First-principles data

[HSE] zinc-blende InP in F-43m, N on P's site next to interstitial H: binding energy (positive if they attract) (Fermi level at the valence band's top) = 1.25 eV, binding energy (positive if they attract) (Fermi level at mid-gap) = 1.25 eV, binding energy (positive if they attract) (Fermi level at the conduction band's bottom) = 1.25 eV, binding energy (positive if they attract) (between neutral defects) = 1.30 eV
[r²SCAN] double perovskite strontium copper tungstate (112), terminated by half a plane of O, with O beneath, from the bulk band edges: electron affinity = 4.64 eV
[r2SCAN with HSE06 band edges] potassium thallium oxide KTlO2 in R-3m, thallium self-interstitial, under the most favorable growth conditions for the defect (remark: further charges may be stable): formation energy with Fermi level in mid gap = 2.75 eV
[HSE] ordered Sn0.75Ge0.25O2 (011) in Immm, terminated by 2 O, with SnGe beneath, from the bulk band edges: ionization energy = 9.18 eV